First-principles data

Crystal; Space group; Method; Mean atomic volume [Å³ per atom]
SnGe2Si2; R3m; DFT (PBE); 24.7